Calculated properties

PBEsol predicts that tetragonal Al4 Ni1 Pt1 Ru2 [P4mm] has a density of states within about 0.4 eV of the Fermi level of 0.446 states/eV per atom. r2SCAN gives a Bi dopant on a Pb site in tetragonal Nb1 O6 Pb2 Ti1 [P4/mmm] (sublattice concentration 1/8) a density of states within about 0.4 eV of the Fermi level of 0.328 states/eV per atom. PBEsol predicts that a Pt dopant on a Ni site in tetragonal As2 Ni1 Sr1 V1 [I-4m2] (sublattice concentration 1/5) has a density of states within about 0.4 eV of the Fermi level of 0.569 states/eV per atom, a spin polarisation near the Fermi level of 39.27 %, a net spin moment of the cell of 5.285 μB and a largest spin moment on one atom of 1.095 μB. r2SCAN+D3(BJ)-ATM gives the neutral Ru vacancy (site 2 of 2) in tetragonal Pt3 Ru4 [I4/mmm] (35-atom supercell) a density of states within about 0.4 eV of the Fermi level of 0.935 states/eV per atom. OFR2 predicts that Ti3TaRu2 [P4/mmm] has a density of states within about 0.4 eV of the Fermi level of 0.652 states/eV per atom. WC gives In substituting for Sn in MgRhCuSn [F-43m] (25% In) (remark: doubtful) a density of states within about 0.4 eV of the Fermi level of 0.399 states/eV per atom. LDA gives a Cd dopant on a Ru site in tetragonal ruthenium oxide [P4_2/mnm] (Cd doping level: 25%) (remark: doubtful: the average over energy may be far from the value at the Fermi level itself, and can even change the other way) a density of states within about 0.4 eV of the Fermi level of 0.601 states/eV per atom. HSE06 predicts that a Sr dopant on a W site in cubic Al12 W1 [Im-3] (sublattice concentration 1/4) has a density of states within about 0.4 eV of the Fermi level of 0.304 states/eV per atom. HSE12s predicts that BaPd2Ag4 [I4/mmm] has a density of states within about 0.4 eV of the Fermi level of 0.234 states/eV per atom. r2SCAN predicts that a W dopant on a Nb site in hexagonal Nb1 Ni1 P2 [P6_3/mmc] (sublattice concentration 1/8) has a density of states within about 0.4 eV of the Fermi level of 0.363 states/eV per atom. PBEsol predicts that neutral antisite Sc on the Sr sublattice (site 1 of 2) in trigonal O9 Sc1 Sr3 Ta2 [P-3m1] (30-atom supercell) has a density of states within about 0.4 eV of the Fermi level of 0.329 states/eV per atom. PBEsol predicts that a Se dopant on a F site (site 2 of 3) in orthorhombic Ba2 F5 [Ibam] (sublattice concentration 1/20) (remark: doubtful: the average over energy may be far from the value at the Fermi level itself, and can even change the other way) has a density of states within about 0.4 eV of the Fermi level of 0.101 states/eV per atom. PBEsol gives neutral interstitial Ag in tetragonal Ag1 Au4 [I4/mmm] (25-atom supercell) a density of states within about 0.4 eV of the Fermi level of 0.258 states/eV per atom. In experiments on V2O3 (R-3c), the ordered moment is 1.2 μB (for V). r2SCAN gives corundum-type vanadium trioxide a density of states within about 0.4 eV of the Fermi level of 0.483 states/eV per atom, a spin polarisation near the Fermi level of 99.31 % and a largest spin moment on one atom of 1.903 μB. PBEsol gives Mg substituting for Si in NiSi2 [Fm-3m] (1 in 32) (remark: doubtful) a density of states within about 0.4 eV of the Fermi level of 0.305 states/eV per atom. PBEsol predicts that the neutral Ga vacancy in tetragonal Cu1 Ga2 Mn1 Rh2 Ti2 [P-4m2] (32-atom supercell) has a density of states within about 0.4 eV of the Fermi level of 0.559 states/eV per atom.